With r2SCAN+rVV10, we obtain for the barium actinium aluminum selenide BaAcAlSe4 (P2_1/m) a mean Bader basin volume (Ba) of 28.0 Å³, a mean Bader basin volume (Al) of 5.7 Å³, a mean Bader basin volume (Ac) of 25.4 Å³ and a mean Bader basin volume (Se) of 37.3 Å³. Calculations on the potassium platinum oxide K3Pt2O4 (Cmcm) with r2SCAN yield a mean Bader basin volume (K) of 19.7 Å³, a mean Bader basin volume (Pt) of 22.5 Å³ and a mean Bader basin volume (O) of 14.3 Å³. With r2SCAN, we obtain for the yttrium cobalt gallium germanide Y3CoGa3Ge2 (P-62m) a mean Bader basin volume (Y) of 15.6 Å³, a mean Bader basin volume (Co) of 16.7 Å³, a mean Bader basin volume (Ga) of 18.6 Å³ and a mean Bader basin volume (Ge) of 26.1 Å³. Calculations on the cesium plutonium bromide CsPuBr5 (P-1) with r2SCAN+rVV10 yield a mean Bader basin volume (Cs) of 39.0 Å³, a mean Bader basin volume (Pu) of 19.2 Å³ and a mean Bader basin volume (Br) of 38.7 Å³. With r2SCAN, we obtain for intermetallic HfZnGa (Imma) a mean Bader basin volume (Hf) of 16.6 Å³, a mean Bader basin volume (Zn) of 15.1 Å³ and a mean Bader basin volume (Ga) of 17.1 Å³. Calculations on K2TeSe4 (C2/m) with r2SCAN+rVV10 yield a mean Bader basin volume (K) of 21.1 Å³, a mean Bader basin volume (Te) of 33.9 Å³ and a mean Bader basin volume (Se) of 32.8 Å³. With r2SCAN, we obtain for the titanium silver nitride Ti2AgN (Pmmn) a mean Bader basin volume (Ti) of 10.6 Å³, a mean Bader basin volume (Ag) of 21.1 Å³ and a mean Bader basin volume (N) of 11.3 Å³. Calculations on the lithium magnesium palladium fluoride Li2MgPdF6 (P1) with r2SCAN yield a mean Bader basin volume (Li) of 3.1 Å³, a mean Bader basin volume (Mg) of 4.5 Å³, a mean Bader basin volume (Pd) of 16.5 Å³ and a mean Bader basin volume (F) of 14.3 Å³.